First-principles data

tetragonal La2V2O3Te2 (space group #139) was studied in r²SCAN, where its formation energy per atom equals -2.42 eV per atom.
Within r2SCAN+rVV10, DyB3O6 (space group P1) is found to have a formation energy per atom of -2.97 eV per atom.